With HSE06, we obtain for Hf2N2Po [Immm, No. 71] a computed band gap of 0.82 eV.
With r2SCAN, we obtain for PbCu2SiS4 [P3121] a net spin moment of 0.00 μ_B/atom.
With r2SCAN, we obtain for V4Lu3PbO16 [I-4, No. 82] a ΔHf of -2.90 eV atom⁻¹.
Calculations on BiNb2Ta7 [C2/m, No. 12] with r2SCAN+rVV10 yield a cell volume per atom of 19.0 A^3/atom.
With vdW-DF3-opt2, we obtain for La2PI2 [P-3m1, No. 164] an exfoliation energy normalised by in-plane area of 14.5 meV/Å².
With PBE, we obtain for RbNi2Se2 [I4/mmm] a net spin moment of 0.00 μ_B/atom.
With r2SCAN+rVV10, we obtain for ZrInF7 [P2_1, No. 4] an electron band mass of 3.44 m₀.
Calculations on ZrBa3O5 [P4/mmm, No. 123] with PBE yield a cell volume per atom of 18.4 A^3/atom.
Calculations on γ-magnesium orthogermanate with the Wannier-Mott model (on r2SCAN's masses and permittivity) yield a Wannier-Mott exciton binding energy of 0.346 eV and an exciton Bohr radius (Wannier-Mott model) of 6.6 Å.
Calculations on O in Al8Ga36In4N48 at +1.5% strain with HSE (32% exact exchange) yield a ΔE vs. unstrained binaries of 37 meV per cation.
Calculations on Cu4TiS4 [P-43m] with r2SCAN+rVV10 yield a calculated density of 4.68 g cm⁻³, an E_hull (compound itself excluded from the hull) of 8 meV atom⁻¹ and an atomisation energy per atom of 4.46 eV atom⁻¹.
Calculations on lithium aluminum oxide [I-42d, No. 122] with r2SCAN yield a net spin moment of 0.00 μ_B/atom.
Calculations on lithium hydroxide [P2_13, No. 198] with r2SCAN yield a calculated density of 1.73 g cm⁻³, an E_hull (compound itself excluded from the hull) of 56 meV atom⁻¹ and an atomisation energy per atom of 3.84 eV atom⁻¹. As measured, LiOH (P4/nmm) has a cohesive energy of 263.68 kcal/mol (single crystal, 0 K). As measured, LiOH (tetragonal, P4/nmm) has a density of 1.45 g/cm³.
With r2SCAN, we obtain for AlLaSi [I4_1md, No. 109] a net spin moment of 0.00 μ_B/atom.
Calculations on Ca5Pd2Ge [Fmmm] with r2SCAN yield a calculated density of 3.77 g cm⁻³, an atomisation energy per atom of 3.39 eV atom⁻¹ and an electronic density of states at the Fermi level N(EF) of 0.702 per eV per atom.
With r2SCAN+rVV10, we obtain for Ir2CsAs2 [I4/mmm, No. 139] a net spin moment of 0.00 μ_B/atom.
With r2SCAN+rVV10, we obtain for the (331) surface of antifluorite potassium hexachloroplatinate(IV) [Fm-3m, No. 225] a surface energy per unit area of 0.22 J/m².
With PBEsol interface lineup with HSE06 oxide band edges, we obtain for NbN/HfO2/SiO2 heterostructure (t_HfO2 = 1.4 nm, t_SiO2 = 0.8 nm) containing 3 O-plane N, 4 contact-plane Hf and 4 second-plane C a WF_eff of 3.81 eV.
With r2SCAN (Freysoldt), we obtain for fourfold-coordinated vacancy adjacent to Ti and Mg in HfO2 at Δμ(O) = −3 eV a thermal ionization energy of the first trapped electron of 1.41 eV, a first-electron relaxation energy of 0.957 eV and a correlation energy U of the defect center of 0.698 eV.
With r2SCAN, we obtain for Cs2GeI4 [I4/mmm] an electronic dielectric permittivity εel (r2SCAN meta-GGA) of 6.15.
Calculations on YNi [Pm-3m] with r2SCAN yield a ΔHf of -0.31 eV atom⁻¹.
Calculations on Sn3PdBa (101) [I4mm, No. 107] with r2SCAN+rVV10 yield a surface energy per unit area of 0.89 J/m².
With r2SCAN, we obtain for K/Sb co-doped SnSe (K: 10^18.64 cm⁻³, Sb: 10^18 cm⁻³, growth temperature: 283 °C, anion share: 1) a log10 p (cm^-3) of 19.31, a log10 of the compensating charge concentration in cm⁻³ of 17.99, a log10 of the solubility limit in cm⁻³ of 17.40 and a solute supersaturation Δμ of 0.141 eV.
Calculations on Os2TaEr [P4/mmm, No. 123] with PBEsol yield a cell volume per atom of 17.1 A^3/atom.
With r2SCAN, we obtain for Ba3Sb2O3 [P6_3mc, No. 186] a cell volume per atom of 27.1 A^3/atom.
With r2SCAN, we obtain for BaGd3Pt4 [Pmmn] a ΔHf of -1.15 eV atom⁻¹.
With r2SCAN, we obtain for Sn3PtPd2 [P6_3/mmc, No. 194] a cell volume per atom of 20.2 A^3/atom.
With r2SCAN+rVV10, we obtain for Zr2BaTeSe3 [I4/mmm, No. 139] a calculated density of 5.74 g cm⁻³, an E_hull (compound itself excluded from the hull) of 57 meV atom⁻¹, an atomisation energy per atom of 5.23 eV atom⁻¹ and an electronic density of states at the Fermi level N(EF) of 0.22 per eV per atom.
Calculations on Ru2LaB2 [Fddd, No. 70] with r2SCAN yield a calculated density of 7.97 g cm⁻³, an E_hull (compound itself excluded from the hull) of -64 meV atom⁻¹, an atomisation energy per atom of 6.37 eV atom⁻¹ and an electronic density of states at the Fermi level N(EF) of 0.38 per eV per atom.
Calculations on ordered In0.5Al0.5O [I-42d, No. 122] with HSE06 yield a computed band gap of 2.22 eV.
Calculations on PtRb2I4Cl2 [I4/mmm, No. 139] with HSE06 yield a computed direct gap Eg^dir of 1.76 eV, a calculated density of 4.49 g cm⁻³ and an E_hull (compound itself excluded from the hull) of 18 meV atom⁻¹.
With r2SCAN, we obtain for IrLu3 (010) [Pnma, No. 62] a surface energy per unit area of 1.17 J/m².